First-principles data

We ran HSE on ZnHg2MgTe4 (P-4m2) (ε_[001] = -0.5%, uniaxial) and found that its calculated band gap is 1.1 eV.
When PtSnTiS6 (P3m1) is calculated with HSE (remark: doubtful: the k-points may have missed a band edge, or a crossing of bands), the calculated band gap is 1.0 eV.
When AlWO4 (C2/m) ((001)-plane biaxial strain: +2.4%, cell clamped out of plane) is calculated with r²SCAN0, the calculated band gap is 3.2 eV.
When monoclinic indium tantalate (+1% biaxial strain parallel to (001)) is calculated with HSE, the calculated band gap is 5.2 eV.
When strontium hydride fluoride (P4/nmm) is calculated with GAM, the calculated band gap is 2.8 eV.
We ran HSE on SrMnSeO6 (P312) and found that its calculated band gap is 3.3 eV.
We ran N12 on Al5CoFe4 (P4/mmm) and found that its calculated band gap is 0.0 eV.
When HfMgN2 (P3m1) (-1% biaxial strain parallel to (11-20)) is calculated with GGA-PBEsol, the calculated band gap is 2.3 eV.
When Ta2Mo8AlNi (P-1) is calculated with HISS+SOC, the calculated band gap is 0.0 eV.
When In4Ni4Co4Zr3Hf (P-43m) is calculated with BLYP, the calculated band gap is 0.0 eV.
We ran HSE06+D3(BJ) on TaMoS4 (Pmmn) and found that its calculated band gap is 0.0 eV.
We ran BEEF-vdW on Ga2TeS (P-3m1) (+0.8% uniaxial strain along [1-100]) and found that its calculated band gap is 0.0 eV.